Calculated properties

Formula & Case & Functional & Bond distance R(V–O) to the ligand [angstrom] & V–O distance (terminal oxo) [angstrom] & Shortest V–Ow bond distance [angstrom] & Maximum V–O(water) bond length [angstrom] \\
\hline
[VO(H3SiO4)(H2O)4]⁺ in aqueous solution & distorted octahedral, doublet, ligand bound by 1 O, protonated at O ×3; ligand, in any protonation state: silicate & B3LYP-D4/C-PCM with no outer waters & 1.900 & 1.587 & 2.061 & 2.291 \\